{"compound": "Al2O3/Al0.25Ga0.75N(0001) interface", "system": "N atom (bonded to 1 H at 1.01 Å, 1 Al at 1.90 Å and 2 Ga at 1.97 Å; bonded to the added H; 6.4 Å into the Al0.25Ga0.75N from the interface at the N face (000-1) of Al0.25Ga0.75N) at interstitial H (charge +1; 5.4 Å into the Al0.25Ga0.75N from the interface at the N face (000-1) of Al0.25Ga0.75N) in a stack", "method": "PBEsol ΔSCF on HSE06 geometries", "remark": "atoms' shifts narrowly missed their lab check; one small model of the interface; the glass has partly ordered", "EB(N 1s) − ⟨EB⟩(N 1s inside defect-free Al0.25Ga0.75N) [eV]": 1.22, "N 1s core-level shift in the initial-state approximation, relative to the average for atoms inside the Al0.25Ga0.75N in the absence of the defect [eV]": 0.84, "contribution of final-state effects to the nitrogen 1s XPS peak shift from the mean position inside the Al0.25Ga0.75N without the defect [eV]": 0.38}
{"compound": "clean m-ZrO2(-111)", "system": "N atom (bonded to 2 C and Zr, and to Zr of the surface; one of 3 alike) of intact adsorbed ZrCp(NMe2)3, surface coverage 0.75 nm⁻²", "method": "r²SCAN ΔSCF on r²SCAN+rVV10 geometries", "remark": "not checked against measurements", "N 1s core-level binding-energy shift relative to N bonded to 2 C and Zr in gaseous ZrCp(NMe2)3, averaged over 3 such atoms [eV]": 0.48, "initial-state part of the N 1s shift (relative to N bonded to 2 C and Zr in gaseous ZrCp(NMe2)3, a mean over 3 such atoms) [eV]": 1.62, "final-state (screening) part of the N 1s shift (relative to N bonded to 2 C and Zr in gaseous ZrCp(NMe2)3, a mean over 3 such atoms) [eV]": -1.14}
{"compound": "wurtzite GaN", "space_group": "P63mc", "system": "Al on Ga's site next to Cd on Ga's site, charge -1, atom: N with 1 Al at 1.84 Å, 2 Ga at 1.90 to 1.91 Å and 1 Cd at 2.19 Å, 1.8 Å from the defect", "method": "r²SCAN ΔSCF", "remark": "such values missed their lab check", "N 1s binding energy shift with respect to the pristine bulk [eV]": -1.14, "initial-state contribution to the N 1s core-level shift relative to the perfect crystal [eV]": -1.23, "final-state contribution to the N 1s core-level shift relative to the perfect crystal [eV]": 0.09}
{"compound": "wurtzite aluminum nitride", "space_group": "P6_3mc", "system": "Hf_Al-N_i complex, charge -2, atom: N with 5 Al at 1.94 to 2.05 Å, 1 Hf at 2.12 Å and 3 N at 2.28 to 2.31 Å, part of the defect", "method": "HSE06 ΔSCF on r²SCAN geometries", "remark": "such values missed their lab check", "N 1s binding energy shift with respect to the pristine bulk [eV]": -3.11}
{"compound": "(101) surface of α-cristobalite SiO2 with a single-silanol density of 4.9 nm⁻²", "system": "N atom (in C8H12HfNO2; bonded to 2 C and Hf) of the adsorbed product of the step O-Hf(C5H5)(NMe2)2* + HCOOH → O-Hf(C5H5)(NMe2)(O2CH)* + HNMe2 (earlier: HfCp(NMe2)3 binds at O-H and loses NMe2 as HNMe2), surface coverage 0.61 nm⁻²", "method": "r²SCAN ΔSCF on r²SCAN+rVV10 geometries", "remark": "not checked against measurements; the product may have lower forms", "N 1s CLS referenced to N bonded to 2 C and Hf in free CpHf(NMe2)3, average of 3 like atoms [eV]": 0.30, "initial-state N 1s chemical shift relative to N bonded to 2 C and Hf in gaseous HfCp(NMe2)3, averaged over 3 such sites [eV]": 0.86, "final-state (screening) part of the N 1s shift relative to N bonded to 2 C and Hf in gaseous HfCp(NMe2)3, a mean over 3 such atoms [eV]": -0.56}
{"compound": "Al2O3/GaN(0001) interface", "system": "N atom (bonded to 1 N at 1.26 Å and 2 Ga at 2.02 to 2.08 Å; 1.6 Å from the defect's centre; 5.7 Å into the GaN from the interface at the N face (000-1) of GaN) at a Ga vacancy (charge +3; 4.2 Å into the GaN from the interface at the N face (000-1) of GaN) in a stack", "method": "HSE06 ΔSCF", "remark": "atoms' shifts narrowly missed their lab check; one small model of the interface; the glass has partly ordered; atoms move off their sites; not converged with the cell's size", "EB(N 1s) − ⟨EB⟩(N 1s inside defect-free GaN) [eV]": 2.64}
{"compound": "TiN(001)/a-Ta2O5/TiN(001) stack with 5.2 extra O atoms per nm²", "system": "N atom (bonded to 4 Ti at 1.95 to 2.04 Å; 2.8 Å from the defect's centre; in the electrode's outer plane) at interstitial O (1.8 Å into the amorphous Ta2O5 from the electrode's outer plane) in a stack", "method": "LAK ΔSCF on r²SCAN geometries", "remark": "atoms' shifts narrowly missed their lab check; one small model of the interface; includes a wider rearrangement of the stack; atoms move off their sites", "XPS binding-energy shift of N 1s from the same atom's defect-free value [eV]": -0.63}
{"compound": "bare Ru(0001)", "system": "N atom (bonded to 2 C and Zr) of intact adsorbed Zr(NEtMe)4, coverage 0.63 per nm²", "method": "PBEsol ΔSCF on r²SCAN+rVV10 geometries", "remark": "not checked against measurements; the hole is probably overscreened in this small cell; a charge-transfer final state, so the main line may lie higher", "core-level N 1s binding-energy shift (relative to N bonded to 2 C and Zr in gaseous Zr(NEtMe)4, after adding the adsorbate-free surface's work function) [eV]": 0.24}
{"compound": "β-Si3N4 (0001) facet functionalized with NH2 at 6.0/nm² and NH at 6.0/nm²", "system": "N atom (in a molecule with no bond to the surface; bonded to 2 N; accepting an H bond from N) of intact adsorbed benzotriazole, surface coverage 0.67 nm⁻²", "method": "r²SCAN ΔSCF on r²SCAN+rVV10 geometries", "remark": "not checked against measurements", "core-level N 1s binding-energy shift (relative to N bonded to 2 N in gaseous benzotriazole) [eV]": -1.69, "initial-state part of the N 1s shift (relative to N bonded to 2 N in gaseous benzotriazole) [eV]": -0.72, "final-state (screening) part of the N 1s shift (relative to N bonded to 2 N in gaseous benzotriazole) [eV]": -0.97}
{"compound": "hydroxylated monoclinic HfO2(-111), with 2.3 terminal OH and 2.3 bridging OH per nm²", "system": "N atom (in C9H23HfN3; bonded to 2 C and Hf) of the adsorbed product of the step O-Hf(NEtMe)3* + O → O-Hf(NEtMe)2(NMeCHMe)* + OH (earlier: Hf(NEtMe)4 binds at O-H and loses NEtMe as HNEtMe), coverage 0.76 per nm²", "method": "HSE06 ΔSCF on r²SCAN+rVV10 geometries", "remark": "not checked against measurements; the product may have lower forms", "N 1s BE shift with respect to N attached to 2 C and one Hf in gas-phase tetrakis(ethylmethylamino)hafnium [eV]": 0.21}
{"compound": "pristine RuAl(110)", "system": "N atom (bonded to 2 C and Zr, and to Al of the surface) of intact adsorbed ZrCp(NMe2)3, surface coverage 1.00 nm⁻²", "method": "RPBE ΔSCF on r²SCAN+rVV10 geometries", "remark": "not checked against measurements", "core-level N 1s binding-energy shift (relative to N bonded to 2 C and Zr in gaseous ZrCp(NMe2)3, a mean over 3 such atoms, after adding the adsorbate-free surface's work function) [eV]": 0.26}
{"compound": "TiN(111), with a full layer of O in the places of the next N, and H on one O in three", "system": "N atom (in C11H24HfN3, which has no bond to the surface; bonded to H, 2 C and Hf; donating 2 H bonds to O) of reacted HfCp(NMe2)3 (turned into C11H24HfN3 (with H from the slab, with no bond to the surface)), coverage 0.62 per nm²", "method": "PBEsol ΔSCF on r²SCAN+rVV10 geometries", "remark": "not checked against measurements; an idealized termination; other products may be lower; the hole is probably overscreened in this small cell; a charge-transfer final state, so the main line may lie higher", "core-level N 1s binding-energy shift (relative to N bonded to 2 C and Hf in gaseous HfCp(NMe2)3, a mean over 3 such atoms, after adding the adsorbate-free surface's work function) [eV]": 1.93}
{"compound": "pristine copper (111) substrate", "system": "N atom (in NH2; bonded to 2 H, and to 2 Cu of the surface; one of 2 alike) of the adsorbed product of the step N2H4 → NH2* + NH2* (N2H4 dissociates at its N-N bond), surface coverage 1.14 nm⁻²", "method": "RPBE ΔSCF on r²SCAN+rVV10 geometries", "remark": "not checked against measurements; the product may have lower forms", "N 1s binding energy shift with respect to N bound to 2 H and another N in gaseous N2H4 (adsorbate-free surface's work function added) [eV]": -3.70}
{"compound": "bare Al(111)", "system": "N atom (bonded to 2 C and Zr, and to Al of the surface; one of 2 alike) of intact adsorbed Zr(NMe2)4, coverage 0.91 per nm²", "method": "r²SCAN ΔSCF on r²SCAN+rVV10 geometries", "remark": "not checked against measurements", "N 1s binding energy plus the adsorbate-free surface's work function, minus the 1s binding energy of N bonded to 2 C and Zr in gas-phase Zr(NMe2)4 [eV]": -0.14, "initial-state part of the N 1s shift (relative to N bonded to 2 C and Zr in gaseous Zr(NMe2)4, after adding the adsorbate-free surface's work function) [eV]": 1.75, "final-state (screening) part of the N 1s shift (relative to N bonded to 2 C and Zr in gaseous Zr(NMe2)4, after adding the adsorbate-free surface's work function) [eV]": -1.89}
{"compound": "bare Ta(110)", "system": "N atom (in NH; bonded to H, and to 4 Ta of the surface) of the adsorbed product of the step NH2* → NH* + H* (earlier: NH2 is adsorbed alone), coverage 0.81 per nm²", "method": "r²SCAN ΔSCF on r²SCAN+rVV10 geometries", "remark": "not checked against measurements; the product may have lower forms", "work-function-corrected N 1s binding energy shift vs. N with 3 bonded H neighbours in NH3 vapour (Φ of the adsorbate-free surface added) [eV]": -3.34, "N 1s binding-energy shift excluding final-state relaxation, with the pre-adsorption surface work function added (reference: N bonded to 3 H in gas-phase NH3) [eV]": 1.64, "final-state (FS) term of the N 1s CLS (ref. N bound to 3 H in NH3 gas, adsorbate-free surface WF added) [eV]": -4.98}
{"compound": "pristine molybdenum (110) substrate", "system": "N atom (bonded to 2 C and W, and to Mo of the surface) of intact adsorbed W(NtBu)2(NMe2)2, surface coverage 0.65 nm⁻²", "method": "RPBE ΔSCF on r²SCAN+rVV10 geometries", "remark": "not checked against measurements; partly dissociated, with a bond stretched by over 18%; at best metastable, as a reacted form is lower", "core-level N 1s binding-energy shift (relative to N bonded to 2 C and W in gaseous W(NtBu)2(NMe2)2, after adding the adsorbate-free surface's work function) [eV]": -0.63}
{"compound": "bare cubic TaN(100), distorted", "system": "N atom (bonded to N, and to 2 Ta of the surface) of intact adsorbed N2, coverage 0.65 per nm²", "method": "RPBE ΔSCF on r²SCAN+rVV10 geometries", "remark": "not checked against measurements; the thin slab distorts; the surface is metastable, as it has a lower form; the slab is probably too thin, so it may be 0.4 eV off", "N 1s XPS BE shift (ref. N bonded to N in N2 gas, adsorbate-free surface WF added) [eV]": -7.76}
{"compound": "pristine MgO(100)", "system": "N atom (bonded to 2 C and Zr) of intact adsorbed Zr(NMe2)4, surface coverage 0.71 nm⁻²", "method": "HSE06 ΔSCF on r²SCAN+rVV10 geometries", "remark": "not checked against measurements", "ΔEb(N 1s) vs. gas-phase Zr[N(CH3)2]4 (N bonded to 2 C and Zr) [eV]": -0.99}
{"compound": "clean (1-102)-oriented α-Al2O3 surface", "system": "N atom (bonded to 2 C, and to Al of the surface) of intact adsorbed pyridine, surface coverage 0.82 nm⁻²", "method": "HSE06 ΔSCF on r²SCAN+rVV10 geometries", "remark": "not checked against measurements", "CLS of N 1s relative to N bonded to 2 C in pyridine vapour [eV]": 1.01}
{"compound": "Al0.25Ga0.75N grown pseudomorphically on GaN(0001)", "system": "N atom (bonded to 1 Al at 1.90 Å and 3 Ga at 1.94 to 1.98 Å; 3.2 Å from the defect's centre; 6.0 Å into the Al0.25Ga0.75N from the interface at the Ga face (0001) of GaN) at an N vacancy (charge +1; 6.1 Å into the Al0.25Ga0.75N from the interface at the Ga face (0001) of GaN) in a stack", "method": "HSE06 ΔSCF", "remark": "atoms' shifts narrowly missed their lab check; one small model of the interface; the alloy is an ordered stand-in; includes this model's interface dipole", "EB(N 1s) − ⟨EB⟩(N 1s inside defect-free GaN) [eV]": 0.31}
{"compound": "hydroxyl-covered hexagonal La2O3(0001) bearing 10.0 OH groups per square nanometer", "system": "N atom (in C7H12NOZr; bonded to 2 C and Zr; accepting an H bond from O) of the adsorbed product of the step O-Zr(C5H5)(NMe2)2* + H2O → O-Zr(C5H5)(NMe2)(OH)* + HNMe2 (earlier: ZrCp(NMe2)3 binds at O-H and loses NMe2 as HNMe2), surface coverage 0.83 nm⁻²", "method": "HSE06 ΔSCF on r²SCAN+rVV10 geometries", "remark": "not checked against measurements; one of several forms of this termination; the surface is metastable, as it has a lower form; the product may have lower forms; a little less sure, as it converged slowly", "N 1s core-level binding-energy shift relative to N bonded to 2 C and Zr in gaseous ZrCp(NMe2)3, averaged over 3 such atoms [eV]": -1.88}
{"compound": "pristine platinum (111) substrate", "system": "N atom (bonded to 2 C and Si, and to Pt of the surface) of intact adsorbed SiMe3(NMe2), surface coverage 0.94 nm⁻²", "method": "RPBE ΔSCF on r²SCAN+rVV10 geometries", "remark": "not checked against measurements", "core-level N 1s binding-energy shift (relative to N bonded to 2 C and Si in gaseous SiMe3(NMe2), after adding the adsorbate-free surface's work function) [eV]": 0.76}
{"compound": "Si3N4/GaN stack with interfaces on the polar GaN faces", "system": "N atom (bonded to 3 Si at 1.70 to 1.85 Å; 1.9 Å from the defect's centre; 3.6 Å into the amorphous Si3N4 from the interface at the N face (000-1) of GaN) at a Si dangling bond (backed by three N) (charge -1; 5.2 Å into the amorphous Si3N4 from the interface at the N face (000-1) of GaN) in a stack", "method": "HSE06 ΔSCF", "remark": "atoms' shifts narrowly missed their lab check; one small model of the interface", "XPS binding-energy shift of N 1s from the same atom's defect-free value [eV]": -1.37}
{"compound": "Si3N4/Al0.25Ga0.75N stack with interfaces on the polar Al0.25Ga0.75N faces", "system": "N atom (bonded to 1 N at 1.51 Å and 2 Si at 1.80 to 1.90 Å; 3.1 Å from the defect's centre; 2.2 Å into the amorphous Si3N4 from the interface at the N face (000-1) of Al0.25Ga0.75N) at an N dangling bond (backed by two Ga and one Al) (charge +1; 0.6 Å into the Al0.25Ga0.75N from the interface at the N face (000-1) of Al0.25Ga0.75N) in a stack", "method": "PBEsol ΔSCF on HSE06 geometries", "remark": "atoms' shifts narrowly missed their lab check; one small model of the interface; the defect has rebonded away from its first site", "XPS binding-energy shift of N 1s from the same atom's defect-free value [eV]": 3.00, "N 1s ΔBE, initial-state part (with defect minus without, same atom) [eV]": 3.05, "final-state contribution to the N 1s core-level shift relative to the same atom without the defect [eV]": -0.05}
{"compound": "SiO2-on-Si3N4 structure", "system": "N atom (bonded to 3 Si at 1.71 to 1.78 Å; 3.2 Å from the defect's centre; 0.8 Å into the amorphous SiO2 from the interface) at an N vacancy with added Cl (charge 0; 1.9 Å into the amorphous SiO2 from the interface) in a stack", "method": "HSE06 ΔSCF", "remark": "atoms' shifts narrowly missed their lab check; one small model of the interface; atoms move off their sites", "XPS binding-energy shift of N 1s from the same atom's defect-free value [eV]": 1.10}
{"compound": "Si(100)-(2×1):F with F–Si–Si–F dimers", "system": "N atom (in C8H24N4Zr; bonded to 2 C and Zr; one of 2 alike) of reacted Zr(NMe2)4 (split into C4H12F2N2Zr (with F2 from the slab, with no bond to the surface) and 2 × C2H6N (on Si)), surface coverage 0.85 nm⁻²", "method": "HSE06 ΔSCF on r²SCAN+rVV10 geometries", "remark": "not checked against measurements; other products may be lower", "ΔEb(N 1s) vs. gas-phase Zr[N(CH3)2]4 (N bonded to 2 C and Zr) [eV]": 0.27}
{"compound": "monoclinic HfO2(010) between TiN(001) electrodes", "system": "N atom (bonded to 1 N at 1.40 Å and 4 Ti at 1.99 to 2.13 Å; 2.5 Å from the defect's centre; 0.3 Å into the electrode from the electrode's outer plane) at interstitial O (2.3 Å into the electrode from the electrode's outer plane) in a stack", "method": "PBEsol ΔSCF on r²SCAN geometries", "remark": "atoms' shifts narrowly missed their lab check; one small model of the interface; the stack has a lower, rebuilt form; includes a wider rearrangement of the stack; atoms move off their sites", "XPS binding-energy shift of N 1s from the same atom's defect-free value [eV]": 0.95, "N 1s ΔBE, initial-state part (with defect minus without, same atom) [eV]": 0.66, "final-state contribution to the N 1s core-level shift relative to the same atom without the defect [eV]": 0.29}
{"compound": "adsorbate-free Ge(100) with buckled Ge-Ge dimers in a p(2×2) arrangement", "system": "N atom (bonded to 2 C and Ti; one of 2 alike) of intact adsorbed Ti(NMe2)4, surface coverage 0.78 nm⁻²", "method": "HSE06 ΔSCF on r²SCAN+rVV10 geometries", "remark": "not checked against measurements; less sure, as electrons probably drifted into a level that the hole pulls down", "N 1s photoemission binding-energy shift ΔEb from the N site bonded to 2 C and Ti in an isolated TDMAT molecule [eV]": 0.09}
{"compound": "amorphous InGaZnO4 with a surface OH density of 6.9 nm⁻²", "system": "N atom (in a molecule with no bond to the surface; bonded to 2 C and Si; accepting an H bond from O) of intact adsorbed SiH3(NiPr2), surface coverage 0.86 nm⁻²", "method": "PBEsol ΔSCF on r²SCAN+rVV10 geometries", "remark": "not checked against measurements; one small patch, and a learned potential made the glass; the surface is metastable, as it has a lower form", "N 1s core-level shift with respect to gaseous SiH3(NiPr2) (its N bound to 2 C and Si) [eV]": -0.36}
{"compound": "(100)-oriented Si0.5Ge0.5 in the 2×1 dimer reconstruction with one chemisorbed H at every dimer atom", "system": "N atom (in C6H18N3Sn; bonded to 2 C and Sn; one of 3 alike) of the adsorbed product of the step Si-H* + Sn(NMe2)4 → Si-Sn(NMe2)3* + HNMe2, surface coverage 0.82 nm⁻²", "method": "r²SCAN ΔSCF on r²SCAN+rVV10 geometries", "remark": "not checked against measurements; one random arrangement of the alloy; the product may have lower forms", "N 1s core-level shift relative to N bonded to 2 C and Sn in gas-phase Sn(NMe2)4 [eV]": -1.36, "initial-state contribution to the N 1s core-level shift relative to N bonded to 2 C and Sn in gas-phase Sn(NMe2)4 [eV]": 0.06, "relaxation contribution to the N 1s BE shift relative to N bonded to 2 C and Sn in the free Sn(NMe2)4 molecule [eV]": -1.42}